Simulation summary

orthorhombic LiPbPO4 (Pna21) was studied in r2SCAN meta-GGA, where its band-gap shift per unit pressure equals -53.2 meV/GPa, its theoretical volume deformation potential of the band gap aV equals 2.63 eV, its theoretical dE_g^dir/d ln V equals 1.29 eV and its bulk modulus (K) equals 49.4 GPa.